Calculated properties

formula  symmetry  system  method  phonon frequency below which 50% of the heat is carried [cm⁻¹]  phonon frequency below which 90% of the heat is carried [cm⁻¹]
Hf1 Mg6 O8  Fm-3m  temp. 600 K  DFT-r2SCAN  88  258
La2 O5 Pd2  P42/m  temp. 600 K  DFT-r2SCAN  53  156
InAlSb2  P-4m2  at 600 K  r2SCAN+rVV10  34  78
Ge1 Se2 Zn1  P3m1  temp. 300 K  r2SCAN+rVV10  41  86
ThSe3  P21/m  at 300 K  r2SCAN+rVV10  33  86
Sr2ZnAsP  Cmc21  at 600 K  r2SCAN+rVV10  45  129
clinohedrite (CaZnSiO4·H2O)  -  temp. 600 K  DFT-r2SCAN  66  151
Cr1 In1 S4 Zn1  Imma  temp. 300 K  DFT-r2SCAN  42  115